Simulation summary

Pb4SnSe3Te2 (Cm) by PET-OMAD-S (machine-learned potential) => formation energy from the elements -0.4 eV/atom
ordered PbTe0.5S0.5 (R-3m) by DFT-HSE06 => calculated energy band gap 0.9 eV
Ge3C (P3m1), -0.8% uniaxial strain along [11-20] by DFT-PBEsol => a 3.613 angstrom, unit-cell edge length c 12.12 angstrom, D_calc 5.607 g/cm3, mean nearest-neighbour (NN) spacing 2.142 angstrom, minimum distance from C to its nearest neighbors 1.992 angstrom, maximum distance from C to its first-shell neighbors 2.168 angstrom
Au3Cu4 (Imm2), ε_biax = -2% in the (001) plane by PET-OMAD-S (machine-learned potential) => strain energy 4.116 meV per atom, average in-plane normal stress (+ tensile, − compressive) -2.366 GPa